Computed values

At the r2SCAN meta-GGA level, Ge4Nb3U2 (space group Pnma) shows a magnetization M of 0.0 μB/atom.